DFT results

crystal; space group; theory; density ρ [g cm⁻³]; E_compound − E_competing phases [meV atom⁻¹]; E_coh [eV/atom]
orthorhombic Hf3MoN6; Ibca; r2SCAN; 9.73; 66; 6.72